CaF2 (Fm-3m), P on Ca's site by DD-RSH-CAM (remark: this charge state isn't settled) -> distance from the P atom to its nearest neighbour, F (charge +3) 1.55 Å, displacement of the P atom from the lattice site (charge +3) 0.61 Å, distance from the P atom to its nearest neighbour, F (charge +1) 1.70 Å, displacement of the P atom from the lattice site (charge +1) 0.58 Å, distance from the P atom to its nearest neighbour, F (charge 0) 1.64 Å, displacement of the P atom from the lattice site (charge 0) 0.37 Å